First-principles data

bcc–hcp heterophase boundary joining Ta(110) to Ru(0001), bottom layer named first, 9:11 surface-cell coincidence, residual strain ≤ 0.1%, close-packed rows at 5° to those of the preceding crystal; LAK + Landauer transport (remark: the same calculation in r2SCAN missed its lab check; an idealized interface); specific resistance: 0.804 fΩ m²; mean electron reflection probability (incident from the lower Ta): 56.3 %; mean electron reflection probability (incident from the upper Ru): 58.1 %; Landauer conductance per area: 0.7110 ×10¹⁵ S/m²
w-AlN:Cr with Cr at 50% of cation sites, unstressed, disorder represented by a single Al24Cr24N48 quasirandom cell; LDA (remark: not checked against measurements; an electronic state is unsure); lattice constant a: 3.111 Å; lattice constant c: 4.809 Å
gas-phase dissociation AlCpMe2 → AlCpMe + CH3; r2SCAN-D4//ωB97X-D3(BJ) (remark: not checked against measurements); bond dissociation energy at 0 K: 3.02 eV
InGaZnO4 (amorphous, low density, 4.75 g/cm³), O vacancy (charge +1; the missing O was bonded to 2 In and 1 Zn; nearest metals In at 2.0 Å, In at 2.5 Å, Zn at 2.7 Å, Ga at 3.3 Å and In at 3.6 Å); HSE06 (remark: not checked against measurements; a learned potential made the glass); energy relative to the mean of the two neighbouring charge states (positive if this form is never stable): 0.21 eV
silicon-rich amorphous SiN:H containing 13 at.% hydrogen (modeled as Si52N56H16), reaction Si-H + H2O → Si-OH + H2 of one molecule with one Si-H bond, at one 1.48 Å bond picked as typical, with the attacked Si bonded to 1 H, 2 N and 1 Si, and the leaving H to 1 Si, in the product; r2SCAN+rVV10 (remark: the glass is a bond-switching model); Bader charge of the attacked Si: 2.27 e; Bader charge of the molecule's O: -1.46 e
Co⁺ + O + 2e⁻ channel of gas-phase CoO electron ionization; ωB97M-V//ωB97X-D3(BJ) (remark: not checked against measurements; unsure, as CCSD(T) disagrees); thermochemical threshold energy at 0 K: 11.31 eV
c-boron nitride, interstitial nitrogen, +1 charge state, S = 1, approximate D2d symmetry; HSE06 (remark: such values missed their lab check; not corrected for spin contamination); zero-field splitting D (spin-spin part only): 7799 MHz; size of the zero-field splitting E (spin-spin part only): 0.00 MHz
the gas-phase dissociative ionization e⁻ + GeMe2F → GeMe2 + F⁺ + 2 e⁻; PBE0-D3(BJ)//ωB97X-D3(BJ) (remark: not checked against measurements; a structure keeps a stray imaginary mode); thermochemical threshold energy at 0 K: 21.78 eV
gas-phase dissociation BH(NEt2)⁺ → B(NEt2)⁺ + H; ωB97M-V//ωB97X-D3(BJ) (remark: not checked against measurements); dissociation energy at 0 K: 4.95 eV
the gas-phase dissociation HiPr-fmd → CH3CHNHCHNCH(CH3)2 + CH3, parent molecule: N,N'-diisopropylformamidine; B2GP-PLYP-D3(BJ)//ωB97X-D3(BJ) (remark: not checked against measurements); bond dissociation energy at 0 K: 3.38 eV
Cs7O (space group P-6m2), r2SCAN-relaxed structure; PBEsol; mean Fermi velocity: 3.73 ×10⁵ m/s
t-phase ZrO2 (P42/nmc) with 3.12% Sr (cation-site basis) and 1.56% compensating O vacancies (O-site basis), Zr31SrO63 SQS supercell, one configuration, matched to the polar phase's (111) plane at +1% biaxial strain, own lowest-energy orientation; LDA (remark: not checked against measurements); shortest edge of the pseudocubic cell: 5.069 Å; middle edge of the pseudocubic cell: 5.073 Å; longest edge of the pseudocubic cell: 5.150 Å
the reaction cyclo[CH(SiCl3)CHCHCHCH]* → cyclo[CH(SiCl2)CHCHCHCH]* + Cl* on Si-terminated C49-TiSi2(021) (axes a < c < b); harmonic transition-state theory on rev-vdW-DF2 (remark: this method missed its lab check on barriers; DFT didn't follow the whole path); log10 of the forward rate constant in s⁻¹ (200 °C): 4.3; log10 of the forward rate constant in s⁻¹ (300 °C): 5.4; log10 of the forward rate constant in s⁻¹ (400 °C): 6.2; log10 of the backward rate constant in s⁻¹ (300 °C, per site at unit coverages): -1.9; log10 of the reaction probability per collision from the gas (300 °C): -3.6
elemental silicon (Si), interstitial niobium, minimum-energy configuration at every charge state; HSE06 (remark: the spin is unsure); isotropic principal value of the elastic dipole (positive if it expands the crystal) (charge +1, Fermi level at the valence band top): 5.9 eV
gas-phase dissociation Si(NH2)(NMe2)2⁺ → Si(NH2)(NMe2) + NMe2⁺; ωB97M-V//ωB97X-D3(BJ) (remark: not checked against measurements; a ground state's spin is unsure; the ion is taken intact, though it has a lower isomer); dissociation energy at 0 K: 5.64 eV
the gas-phase reaction TaH(OEt)4 → Ta(OEt)3 + EtOH; transition-state theory on r2SCAN-D4//PBE0-D3(BJ) (remark: not checked against measurements; the saddle lies below the separated products); log10 of the high-pressure rate constant in s⁻¹ (200 °C): -12.4; log10 of the high-pressure rate constant in s⁻¹ (300 °C): -7.9; log10 of the high-pressure rate constant in s⁻¹ (400 °C): -4.7
TaOCl2 + Cl channel of gas-phase TaOCl3 dissociation; B2GP-PLYP-D3(BJ)//ωB97X-D3(BJ) (remark: not checked against measurements); bond dissociation energy at 0 K: 4.93 eV
nickel monoaluminide (NiAl) (space group Pm-3m), neutral nickel-site vacancy, Δμ_Ni = 0 relative to the pure element; RPBE on rescaled r2SCAN geometries (remark: not checked against measurements); formation energy: 1.06 eV
pristine platinum (111) surface, one impact of a neutral 4 eV Xe atom, θi = 45° from the normal, impact parameters b1 = 0.44 Å and b2 = 1.89 Å (both top-layer Pt), Ts = 0 K; r2SCAN molecular dynamics (remark: one trajectory, not a mean); kinetic energy of the atoms that stay (at the run's end, after 449 fs): 0.42 eV; gain in potential energy (at the run's end, after 449 fs): 0.66 eV; energy carried off by the damping that stands for the surrounding solid (at the run's end, after 449 fs): 0.43 eV
AsH3 on the pristine trigonal α-quartz SiO2 (0001) surface closed by siloxane bridges, adsorbed without dissociation, 0.70/nm²; r2SCAN+rVV10; shortest nonbonded distance from adsorbate As to surface O: 3.50 Å; largest change in As-H bond length on adsorption: 0.002 Å
iridium (Ir) (space group Fm-3m), substrate-free layer, 0.41 nm thick, parallel to the (110) plane, number of atomic layers: 3, T: 300 K, transport axis: [1-10]; PBEsol on rescaled r2SCAN geometries (remark: not checked against measurements); ballistic conductance per width (Fermi level shifted by -0.2 eV): 7.92 G₀/nm; ballistic conductance per width (Fermi level shifted by -0.1 eV): 7.42 G₀/nm; ballistic conductance per width (Fermi level shifted by +0.1 eV): 12.1 G₀/nm; ballistic conductance per width (Fermi level shifted by +0.2 eV): 12.3 G₀/nm
OH-terminated m-HfO2(-111) (terminal OH: 2.3 nm⁻², bridging OH: 2.3 nm⁻²), surface O atom (bonded to 3 Hf; 2.0 Å below the surface's top heavy atom; one of 3 alike); HSE06 ΔSCF on r2SCAN+rVV10 geometries (remark: its lab check passed, but had no case like this); core-level O 1s binding energy (from the vacuum level, calibrated to one measured line): 534.74 eV; core-level O 1s binding-energy shift (relative to the substrate's own line): -0.45 eV
gas-phase reaction Se(iPr)2 → SeH(iPr) + propene; transition-state theory on CCSD(T)//PBE0-D3(BJ) (remark: not checked against measurements); log10 of the high-pressure rate constant in s⁻¹ (200 °C): -12.6; log10 of the high-pressure rate constant in s⁻¹ (300 °C): -7.8; log10 of the high-pressure rate constant in s⁻¹ (400 °C): -4.5
K adatom on free-standing O-doped 1H-WSe2 monolayer (one upper-face Se replaced by O), relaxed adsorption configuration, approached from below; r2SCAN+rVV10 (remark: this method missed its lab check); height above the sheet's mid-plane: -4.24 Å